compound & case & method & remark & thermochemical threshold at 0 K [eV] \\
\hline
the gas-phase dissociative electron attachment e⁻ + InClI2 → InClI + I⁻ & - & CCSD(T)//ωB97X-D3(BJ) & not checked against measurements & -0.38 \\
the gas-phase dissociative ionization e⁻ + SiEt3 → SiEt2⁺ + C2H5 + 2 e⁻ & - & CCSD(T)//ωB97X-D3(BJ) & not checked against measurements & 10.14 \\
gas-phase DEA reaction BCl$_{2}$I + e⁻ → BClI + Cl⁻ & - & r2SCAN-D4//ωB97X-D3(BJ) & not checked against measurements & 1.29 \\
appearance of Cl⁺ from gaseous RhCl2Br under electron impact (co-products: RhClBr + 2 e⁻) & - & ωB97M-V//ωB97X-D3(BJ) & not checked against measurements; a ground state's spin is unsure & 15.01 \\
ion-pair production in the gas phase (e + GaFCl$_{2}$ → GaFCl⁺ + Cl⁻ + e) & - & r2SCAN-D4//ωB97X-D3(BJ) & not checked against measurements & 9.27 \\
gas-phase dissociative ionization e⁻ + ZnMe(CH2tBu) → ZnMe + CH2tBu⁺ (rearranged) + 2 e⁻ & - & r2SCAN-D4//ωB97X-D3(BJ) & not checked against measurements & 9.27 \\
e + TiF$_{3}$(NH$_{3}$) → F + TiF$_{2}$(NH$_{3}$)+ + 2e (dissociative ionization, gas phase) & - & B2GP-PLYP-D3(BJ)//ωB97X-D3(BJ) & not checked against measurements & 12.57 \\
appearance of W⁺ from gas-phase WS under electron impact (co-products: S + 2 e⁻) & - & ωB97M-V//ωB97X-D3(BJ) & not checked against measurements; a ground state's spin is unsure & 12.67 \\
gas-phase ion-pair formation e⁻ + InMe(AsH3) → InMe⁻ + AsH3⁺ + e⁻ & - & B2GP-PLYP-D3(BJ)//ωB97X-D3(BJ) & not checked against measurements & 9.72 \\
the gas-phase dissociative ionization e⁻ + ZnEt2 → ZnEt + C2H5⁺ + 2 e⁻ & - & PBE0-D3(BJ)//ωB97X-D3(BJ) & not checked against measurements & 10.82 \\
the gas-phase ion-pair formation e⁻ + IrCl3(NH2) → IrCl3⁻ + NH2⁺ + e⁻ & - & r2SCAN-D4//ωB97X-D3(BJ) & not checked against measurements; a ground state's spin is unsure & 10.66 \\
the gas-phase dissociative ionization e⁻ + AsO(OH)2 → As(OH)2⁺ + O + 2 e⁻ & - & r2SCAN-D4//ωB97X-D3(BJ) & not checked against measurements & 11.36 \\
gas-phase DEA reaction TaO$_{2}$ + e⁻ → TaO + O⁻ & - & CCSD(T)//ωB97X-D3(BJ) & not checked against measurements & 5.26 \\
Br⁺ fragment ion production via e⁻ + WOBr$_{3}$ → WOBr$_{2}$ + Br⁺ + 2e⁻ in the gas phase & - & r2SCAN-D4//ωB97X-D3(BJ) & not checked against measurements; a ground state's spin is unsure & 15.17 \\
e + HfI$_{4}$ → I + HfI$_{3}$+ + 2e (dissociative ionization, gas phase) & - & B2GP-PLYP-D3(BJ)//ωB97X-D3(BJ) & not checked against measurements & 11.06 \\
gas-phase ion-pair formation e⁻ + NiPr → iPr⁻ + N⁺ + e⁻ & parent molecule: isopropylnitrene & r2SCAN-D4//ωB97X-D3(BJ) & not checked against measurements & 18.23 \\